Simulation summary

According to DD-RSH-CAM, Zr_Ca in CaF₂ (Fm3̄m) (remark: less sure for a partly filled d or f shell; the host's gap may be too wide) has a transition level ε(+2/+1) measured from the VBM of 8.89 eV, a transition level ε(+2/+1) measured down from the CBM of 4.45 eV, a transition level ε(+1/0) measured from the VBM of 10.43 eV and a transition level ε(+1/0) measured down from the CBM of 2.92 eV.
According to PBEsol + transition-state theory with r2SCAN vibrations, the vacancy V_Ti on Si-terminated TiSi₂(111) (Strukturbericht C54) (ideal cut, with a the shortest axis and c the longest) (remark: the same calculation in r2SCAN missed its lab check on pure metals' adatoms; a lower path may exist; another, rearranged cut of this plane is lower) has a log10[Dd (cm²/s)] along [1̄10] at T = 300 °C of -24.5, a log10 surface mass diffusivity δD [cm³/s], stoichiometric crystal, [1̄10] direction, 100 °C of -59.7, a log10 surface mass diffusivity δD [cm³/s], stoichiometric crystal, [1̄10] direction, 300 °C of -41.2 and a log10 surface mass diffusivity δD [cm³/s], stoichiometric crystal, [1̄10] direction, 400 °C of -36.1.
At the PW6B95-D3(BJ)//ωB97X-D3(BJ) level, the gas-phase ligand exchange Cu(dmap)2 + Si2H6 → CuH(dmap) + CH3N(CH3)CH2CH(CH3)OSiH2SiH3 (dmap: 1-dimethylamino-2-propoxide) (remark: not checked against measurements) shows a 298 K reaction enthalpy of 52.5 kJ/mol.
At the DFT (PBEsol) level, the type-B ledge (close-packed, with a triangular microfacet as its riser) on the (111)-oriented surface of Al (Fm3̄m) (unreconstructed, monatomic height) (remark: the same calculation in r2SCAN+rVV10 missed its lab check) shows an E_step per unit length (extrapolated to L → ∞ from terrace widths L = 5.7–15.6 Å) of 93.1 meV/Å.
According to r2SCAN+rVV10, tetragonal (P42/nmc) HfO2 with Cd on 6.25% of the cation sites and compensating vacancies on 3.12% of the O sites (stress-free, one quasi-random Hf30Cd2O62 cell) (remark: the tetragonal cell is distorted, and is tetragonal only on average) has an effective coordination of Cd atoms of 6.3, an average bond length lav of Cd of 2.334 Å, an effective coordination of Hf atoms of 6.7, an average bond length lav of Hf of 2.132 Å, an effective coordination of O atoms of 3.4 and an average bond length lav of O of 2.139 Å.
According to rev-vdW-DF2, CH₂NH₂(ads) on Ru(101̄5) has a net charge of the adsorbed species by Bader analysis of -0.09 e, a ΔΦ (after minus before adsorption) at one adsorbate per 1.35 nm² of -0.54 eV and a largest harmonic frequency of the adsorbed species of 3402 cm^-1.
According to HSE06 hybrid DFT, InCu₂Lu₂ (P4/mbm) (relaxed using the r2SCAN functional) has a ρ₀λ product along a (constant mean free path approximation) of 17.5 ×10⁻¹⁶ Ω m², a (ρ₀λ)_c, constant mean free path of 7.83 ×10⁻¹⁶ Ω m² and a resistivity × mean free path (constant MFP, based on direction-averaged conductivity) of 12.4 ×10⁻¹⁶ Ω m².
At the PBE0-D3(BJ)/SMD//B3LYP-D4 with no outer waters and a literature proton hydration energy level, the reaction [Ba(NH₃)(H₂O)₈]²⁺ ⇌ [Ba(NH₃)(OH)(H₂O)₆]⁺ + H₂O + H⁺ in aqueous solution (remark: the same calculation in ωB97M-V/SMD missed its lab check; the method's mean absolute error on like measurements is 4.1 log units) shows an acid ionization constant (pK_a) at 25 °C of 15.0.
According to r2SCAN+rVV10, Si in place of Hf paired with a vacancy of O at the 180° domain wall on (010) in polar orthorhombic (Pca21) Hf0.5Zr0.5O2 (with the tetragonal pattern reversed and the polar layers in register, which is locally Pbca, cations ordered in planes that alternate along c, charge 0, defect at (0, 0, 0) and (0.25, -0.25, -0.25) of the non-polar parent's cell, 3-fold O site, one defect per 53 Å² of wall, wall moving with oxygen crossing the cation plane) (remark: not checked against measurements; the defect partly reverses its neighbours; a lower path may be missing; an upper bound) has an activation energy for the domain wall to step through the defect (easier direction) of 0.339 eV, a harder-direction activation barrier for a domain-wall step across the defect of 0.817 eV, an overall energy barrier for the domain wall to pass the defect, easier direction of 1.612 eV and a ΔE_barrier for the DW to pass the defect, overall, harder direction of 1.683 eV.
At the ωB97X-D3(BJ) level, the transition state for protolytic elimination of HI from TiI₄ + CH₃CH(CH₃)OH to form Ti(CH₃CH(CH₃)O)I3 in the gas phase (reaction path with spin multiplicity 1) shows a d(Ti–I) of the breaking bond of 3.13 Å, an order of the breaking titanium-iodine bond from Mayer analysis of 0.42, a d(H–O) of the breaking bond of 1.35 Å, an order of the breaking hydrogen-oxygen bond from Mayer analysis of 0.24, a length of the developing titanium–oxygen bond of 1.84 Å and a Mayer bond index for the forming Ti-O bond of 0.82.
According to ωB97X-D3(BJ), gaseous WF5Cl⁻ (doublet, anion of: chloropentafluorotungsten) has a highest Hirshfeld-partitioned spin population at a single F center of 0.05 and a net Hirshfeld spin population at the Cl site of 0.05.
According to LAK on r2SCAN geometries, a Ga atom (bonded to 5 O; 3.43 Å from the defect) at interstitial H (charge -1; as H on metal; nearest metals Ga at 1.7 Å, In at 2.3 Å, Ga at 2.5 Å, Ga at 2.6 Å and Zn at 3.1 Å) in non-crystalline InGaZnO₄ formed by cooling at 270 kelvin per picosecond (remark: such values missed their lab check; a learned potential made the glass; usually not the lowest form at this charge) has a quadrupole interaction constant C_Q of the ⁷¹Ga nucleus of 22.9 MHz.